| Formula | Space group | System | Functional | Density of states within about 0.4 eV of the Fermi level [states/eV per atom] |
|---|---|---|---|---|
| Nb4O5 | P42/nmc, #137 | magnesium substitutional on niobium (Mg_Nb), on 1 of 16 sublattice sites | DFT (PBEsol) | 0.331 |